First-principles data

crystal & system & theory & remark & result \\
\hline
clean amorphous InGaZnO₄ & O atom (in ClMoO2; bonded to Mo) of reacted MoO2Cl2 (split into ClMoO2 (on Ga and O) and Cl (on Zn)), coverage 0.86 per nm² & PBEsol ΔSCF on r²SCAN+rVV10 geometries & not checked against measurements; one small patch, and a learned potential made the glass; other products may be lower; less sure, as electrons probably drifted into a level that the hole pulls down & ΔBE(O 1s) vs. O bonded to Mo in MoO₂Cl₂(g) -0.77 eV \\
am-SiO₂ with a surface concentration of 4.1 Si-CH₃ moieties per nm² & O atom (in O2; bonded to O, and to C of the surface) of reacted O2 (turned into CH3O2 (with CH3 from the slab, on Si)), coverage 0.69 per nm² & r²SCAN ΔSCF on r²SCAN+rVV10 geometries & not checked against measurements; one small patch, and a learned potential made the glass; other products may be lower; less sure, as electrons probably drifted into a level that the hole pulls down & ΔEB(O 1s) relative to O bound to 2 H in H₂O(g) -0.66 eV; final-state relaxation contribution to the O 1s chemical shift from oxygen bonded to 2 hydrogen atoms in the free H₂O molecule -2.66 eV \\
a-In₂O₃ & O atom (neighbours In at 2.10 Å (which has 5 O), In at 2.21 Å (6 O), In at 2.21 Å (6 O); 2.48 Å from the defect) at an O vacancy (charge +2; the missing O was bonded to 3 In; nearest metals In at 2.5 Å, In at 2.7 Å, In at 2.8 Å, In at 2.9 Å and In at 3.6 Å) & r²SCAN ΔSCF & not checked against measurements; a learned potential made the glass; without the cell's charged background, about 0.2 eV higher per unit of positive charge & ΔEB(O 1s) with respect to the pristine-film O average -0.54 eV \\
amorphous Al2O3 between W(110) electrodes with 6.2 more O per nm² & O atom (bonded to 3 Al at 1.75 to 1.83 Å; 3.3 Å into the amorphous Al2O3 from the electrode's outer plane) in a stack & LAK ΔSCF on r²SCAN geometries & atoms' shifts narrowly missed their lab check; one small model of the interface; the stack has a lower, rebuilt form; the shift's zero is unsure by a few tenths of an eV & oxygen 1s binding energy minus its average over the amorphous Al₂O₃ region 3 to 5.5 Å away from the metal -0.01 eV \\
TiN(001)/amorphous ZrO₂/TiN(001) with an excess of 5.2 O atoms nm⁻² & added O atom (bonded to 2 Ti at 1.86 to 2.08 Å and 1 Zr at 1.99 Å; 1.7 Å into the amorphous ZrO2 from the electrode's outer plane) at interstitial O (1.7 Å into the amorphous ZrO2 from the electrode's outer plane) in a stack & r²SCAN ΔSCF & atoms' shifts narrowly missed their lab check; one small model of the interface; includes a wider rearrangement of the stack; atoms move off their sites; the shift's zero is unsure by a few tenths of an eV & O 1s binding energy minus its average over sites 3 to 5.5 Å from the metal in amorphous ZrO₂ without the defect -0.40 eV \\